rhombohedral Rb4CdP2 (R-3m, no. 166) by SCAN+rVV10 → ΔHf -0.43 eV/atom
tetragonal Sc4IrBi2 (I4/mcm, no. 140) by GGA-PBEsol → ΔHf -0.78 eV/atom
Ti3SnO (Cmcm) by r²SCAN → ΔHf -1.32 eV/atom
monoclinic MgBi2O4 (C2/m, no. 12) by LDA (remark: doubtful: it includes the strain energy of another functional's geometry) → ΔHf -1.92 eV/atom
NbSeTe (R3m) by r²SCAN+D3(BJ) → ΔHf -0.75 eV/atom
monoclinic ZnCd4Se2S3 (C2, no. 5) by PET-MAD-S 1.6 (machine-learned potential) → ΔHf -0.83 eV/atom
Ti2RuAl3 (P63/mmc) by vdW-DF3-opt2 (remark: doubtful: it includes the strain energy of another functional's geometry) → ΔHf -0.45 eV/atom
rhombohedral AgAu3In4O8 (R-3m, no. 166) by OFR2 (remark: doubtful: it includes the strain energy of another functional's geometry) → ΔHf -1.12 eV/atom
orthorhombic YTaN2O (Pmc21, no. 26) by r²SCAN+rVV10 → ΔHf -2.30 eV/atom
Sn5Se5S (C2/m) by GGA-PBEsol → ΔHf -0.40 eV/atom
tetragonal Ca2Mg5Y (I4/mmm, no. 139) by HSE (remark: doubtful: it includes the strain energy of another functional's geometry) → ΔHf -0.06 eV/atom
Hf2ZrN4 (Cmcm) by GGA-PBEsol → ΔHf -1.82 eV/atom